Computed values

crystal	space group	system	method	result	experiment
HfSi2N4	Pnma	-	DFT (r2SCAN)	density 5.86 g/cm³; energy above competing phases 51 meV/atom; cohesive energy 6.41 eV/atom	-
Al2HfSe5	Cmcm	-	r²SCAN+rVV10	density 4.75 g/cm³; energy above competing phases 44 meV/atom; cohesive energy 4.62 eV/atom	-
SrFeAlGe2	P3m1	-	DFT (r2SCAN)	density 4.67 g/cm³; energy above competing phases 167 meV/atom; cohesive energy 3.84 eV/atom	-
Bi3NbO5	#2	-	r²SCAN+rVV10	density 8.43 g/cm³	-
MgTaN2	#194	-	DFT (r2SCAN)	density 9.34 g/cm³; energy above competing phases 67 meV/atom; cohesive energy 6.11 eV/atom; states at Fermi level 0.32 per eV per atom	-
NiZrF7	#4	-	r²SCAN+U+rVV10	density 4.33 g/cm³; energy above competing phases 49 meV/atom	-
La2Ni2Te5	#5	-	r²SCAN+rVV10	density 6.90 g/cm³; energy above competing phases 141 meV/atom; cohesive energy 4.42 eV/atom; states at Fermi level 0.46 per eV per atom	-
Cd2BeO3	#113	-	DFT (r2SCAN)	density 7.00 g/cm³; energy above competing phases 44 meV/atom; cohesive energy 4.20 eV/atom; states at Fermi level 0.02 per eV per atom	-
VFeSb	#216	-	DFT (r2SCAN)	density 7.56 g/cm³; energy above competing phases 66 meV/atom; cohesive energy 4.09 eV/atom; states at Fermi level 0.22 per eV per atom	-
WC-type VN	-	-	DFT (r2SCAN)	density 6.36 g/cm³; cohesive energy 6.09 eV/atom; states at Fermi level 0.102 per eV per atom	VN (cubic, Fm-3m): density = 6.11 g/cm³, cohesive energy = 6.24 eV per atom (atomization enthalpy at 298 K, thermochemical cycle)
SrVO3F	Pnma	-	DFT (r2SCAN)	density 4.22 g/cm³; energy above competing phases -4 meV/atom; cohesive energy 5.82 eV/atom	-
MgSb4Te4	#160	-	r²SCAN+rVV10	density 5.84 g/cm³; energy above competing phases 75 meV/atom; cohesive energy 2.78 eV/atom	-
BaMgMoO5	#19	-	DFT (r2SCAN)	density 4.60 g/cm³; energy above competing phases 87 meV/atom; cohesive energy 5.67 eV/atom	-
Re2Ru3Ir7	Amm2	-	DFT (r2SCAN)	density 19.91 g/cm³; energy above competing phases 2 meV/atom; cohesive energy 7.14 eV/atom; states at Fermi level 0.65 per eV per atom	-
ZrTa2C2	#70	-	DFT (r2SCAN)	density 11.57 g/cm³; energy above competing phases 92 meV/atom; cohesive energy 8.09 eV/atom; states at Fermi level 0.51 per eV per atom	-
Sn2C	#164	-	DFT (r2SCAN)	density 4.78 g/cm³; energy above competing phases 97 meV/atom; cohesive energy 4.61 eV/atom; states at Fermi level 0.11 per eV per atom	-
Y2BiNiO6	P1	-	r²SCAN+U+rVV10	density 6.64 g/cm³; energy above competing phases 76 meV/atom	-
Zn3O2Se	Cmc21	-	r²SCAN+rVV10	density 5.86 g/cm³; energy above competing phases 68 meV/atom; cohesive energy 3.56 eV/atom	-
Hf8C2N3	C2/m	-	DFT (r2SCAN)	density 13.10 g/cm³; energy above competing phases 90 meV/atom; cohesive energy 7.40 eV/atom; states at Fermi level 0.37 per eV per atom	-
V3O5	#9	-	r²SCAN+U	density 4.69 g/cm³; energy above competing phases -9 meV/atom	V3O5 (P2/c): density = 4.73 g/cm³
MnCoAsF	R-3m	-	r²SCAN+rVV10	density 5.47 g/cm³; energy above competing phases 302 meV/atom; cohesive energy 4.08 eV/atom; states at Fermi level 0.11 per eV per atom	-
TiO(SO3)	#166	-	r²SCAN+U+rVV10	density 2.74 g/cm³; energy above competing phases 293 meV/atom	-
Hg3Cd4Te6I2	#8	-	DFT (r2SCAN)	density 6.23 g/cm³; energy above competing phases 26 meV/atom; cohesive energy 1.88 eV/atom	-
CuHfF2	#81	-	DFT (r2SCAN)	density 9.03 g/cm³; energy above competing phases 128 meV/atom; cohesive energy 5.49 eV/atom; states at Fermi level 0.23 per eV per atom	-
Cu5ScO4	#7	-	DFT (r2SCAN)	density 6.18 g/cm³; energy above competing phases 63 meV/atom; cohesive energy 4.77 eV/atom; states at Fermi level 0.16 per eV per atom	-
Ga16Si	#86	no spin	DFT (r2SCAN)	density 5.83 g/cm³; cohesive energy 2.87 eV/atom; states at Fermi level 0.196 per eV per atom	-
TmSc3O6	#73	-	DFT (r2SCAN)	density 5.35 g/cm³; energy above competing phases 15 meV/atom	-
Sb2Se3	#2	no spin	r²SCAN+rVV10	density 5.08 g/cm³; cohesive energy 2.97 eV/atom	Sb2Se3 (Pnma): density = 5.81 g/cm³ (300 K), cohesive energy = 2.82 eV per atom (heats of formation)
SiO	#5	-	DFT (r2SCAN)	density 2.41 g/cm³; energy above competing phases 49 meV/atom; cohesive energy 5.97 eV/atom	SiO (phase not stated): density = 2.15 g/cm³
Ir2AsO5	#14	-	r²SCAN+rVV10	density 10.74 g/cm³; energy above competing phases 145 meV/atom; cohesive energy 4.97 eV/atom; states at Fermi level 0.26 per eV per atom	-
PtSb2S4	#108	-	r²SCAN+rVV10	density 5.50 g/cm³; energy above competing phases 94 meV/atom; cohesive energy 3.72 eV/atom; states at Fermi level 0.02 per eV per atom	-
CaNF	#5	-	DFT (r2SCAN)	density 3.06 g/cm³; energy above competing phases 16 meV/atom; cohesive energy 5.01 eV/atom; states at Fermi level 0.08 per eV per atom	-